According to r2SCAN+rVV10, L12 Ni3Si (100)/monoclinic HfO2 (10-1) has a shortest distance across of 1.91 Å and an interface dipole of 0.888 eV.
According to r2SCAN+rVV10, rhombohedral RbTbSe2 (0001)/Ruddlesden-Popper Ba2ZrS4 (001) has a work of separation of 0.248 J/m², a shortest distance across of 3.35 Å and an interface dipole of -1.69 eV.